DFT results

With DFT (PBEsol), we obtain for a substitutional Ga impurity at the Co site in CoNiSi4 (space group R-3m) (1 in 4) a substitution energy of 3.9 eV.

With DFT (PBEsol), we obtain for a substitutional Sn impurity at the Al site in Al2Cu (space group P-3m1) (1 in 18) a substitution energy of 0.7 eV.

Calculations on Ca substituting for Y in YSc2InN4 (space group I-4m2) (1 in 4) with MACE-MPA-0 (machine-learned potential) yield a substitution energy of 2.0 eV.

With DFT (r2SCAN), we obtain for a substitutional Hf impurity at the W site in WMo2C3 (space group P-6m2) (1 in 4) a substitution energy of 0.6 eV.

With SevenNet-l3i5 (machine-learned potential), we obtain for a substitutional P impurity at the O site in α-tin(II) oxide (space group P4/nmm) (1 in 16) (remark: doubtful: it includes the strain energy of another functional's geometry) a substitution energy of 3.7 eV.

Calculations on a substitutional Si impurity at the C site in Ge7C (space group P-43m) (1 in 4) with DFT (PBEsol) yield a substitution energy of -2.6 eV.

With PBE+D3(BJ), we obtain for a substitutional Sn impurity at the Sb site (site 1 of 5) in Ga2Al3Sb5 (space group Cm) (1 in 15) (remark: doubtful: it includes the strain energy of another functional's geometry) a substitution energy of 0.7 eV.

Calculations on a substitutional Bi impurity at the Sb site in pyrargyrite silver orthothioantimonite (1 in 4) with PBE+D3 (remark: doubtful: it includes the strain energy of another functional's geometry) yield a substitution energy of 0.0 eV.

With MACE-MPA-0 (machine-learned potential), we obtain for a substitutional Sb impurity at the Sn site in SnSiO4 (space group Cmmm) (1 in 4) a substitution energy of 1.4 eV.

Calculations on a substitutional Bi impurity at the Sn site in Fe3Sn (space group P63/mmc) (1 in 6) with MACE-MPA-0 (machine-learned potential) yield a substitution energy of 1.1 eV.

With MACE-MPA-0 (machine-learned potential), we obtain for a substitutional Se impurity at the Cl site in cubic antiperovskite Na3OCl (1 in 8) a substitution energy of 1.0 eV.

With SevenNet-0 (machine-learned potential), we obtain for a substitutional Sn impurity at the Ga site in Ru3Ga (space group P63/mmc) (1 in 6) a substitution energy of 0.7 eV.